Computed values

formula & space group & case & theory & remark & E_f [eV] \\
\hline
PdIn6 & P4/mmm & neutral In interstitial, 28-atom cell, Pd-rich & DFT-HSE06 & doubtful: it includes the strain energy of another functional's geometry & 0.94 \\
MgZrPtPd & #216 & neutral antisite Pd on the Zr sublattice (PdZr), 32-atom supercell, elemental reference states & DFT-PBEsol & - & 1.26 \\
Sc₅Ga₂Te & #69 & neutral vacant Sc site (VSc) (12-fold site), 32-atom supercell, elemental reference states & DFT-r2SCAN & - & 1.65 \\
Zr3TaTe8 & R-3m & neutral Zr vacancy, 24-atom cell, from the pure elements & rVV10 & - & 3.87 \\
Gd2CuS2Te2O14 & P-1 & neutral O vacancy (site 3 of 7), 42-atom cell, from the pure elements & MACE-MPA-0+D3(BJ) (machine-learned potential) & - & 3.22 \\
HfPd₉Bi₂ & #123 & neutral antisite Bi on the Pd sublattice (BiPd) (site 1 of 4), 24-atom supercell, elemental reference states & PET-MAD-S 1.6 (machine-learned potential) & - & 2.41 \\
Mg2Y3Au3Zn & Cm & neutral Au vacancy (next to 2 Mg, 6 Y and 1 Zn), 27-atom cell, from the pure elements & r²SCAN+SOC & doubtful: it includes the strain energy of another functional's geometry & 2.68 \\
MgCoB & P4/nmm & neutral Mg vacancy, 24-atom cell, from the pure elements & DFT-r2SCAN & - & 1.63 \\
Cd₇ZnS₈ & #44 & neutral vacant S site (VS) (next to 5 Cd and 1 Zn), 32-atom supercell, elemental reference states & PET-OMat-S (machine-learned potential) & - & 1.61 \\
Ba₂In₅Ga₃ & #115 & neutral Ga self-interstitial (Gaᵢ), 30-atom supercell, elemental reference states & PET-OMAD-S (machine-learned potential) & - & 1.21 \\
Cu₃NbS₃Se & #160 & neutral vacant Nb site (VNb), 32-atom supercell, elemental reference states & DFT-HSE06 & doubtful: it includes the strain energy of another functional's geometry & 7.72 \\
In₆GaAs₅Sb₂ & #8 & neutral vacant In site (VIn) (site 6 of 6), 42-atom supercell, elemental reference states & DFT-HSE06 & doubtful: it includes the strain energy of another functional's geometry & 1.89 \\
ZrTi2VS8 & P-1 & neutral S vacancy (site 3 of 4), 36-atom cell, from the pure elements & DFT-PBEsol & - & 2.19 \\
YScN₂ & #5 & neutral vacant N site (VN) (site 1 of 3), 36-atom supercell, elemental reference states & DFT-r2SCAN & - & 3.80 \\
Cs₄Ag₂PBi & #38 & neutral antisite Bi on the Ag sublattice (BiAg), 32-atom supercell, elemental reference states & SOGGA & doubtful: it includes the strain energy of another functional's geometry & 0.19 \\
NbW₃Mo₂C₃ & #156 & neutral vacant Mo site (VMo) (site 1 of 2), 36-atom supercell, elemental reference states & DFT-HSE06 & doubtful: it includes the strain energy of another functional's geometry & 4.06 \\